Calculated properties

Crystal  Space group  Method  Bader volume averaged over Sr sites [Å^3]  Bader volume averaged over Al sites [Å^3]  Bader volume averaged over Cr sites [Å^3]  Bader volume averaged over O sites [Å^3]
SrAlCr₂O₈ (strontium aluminum chromium oxide)  Cm  r2SCAN+U  17.0  3.1  7.4  15.8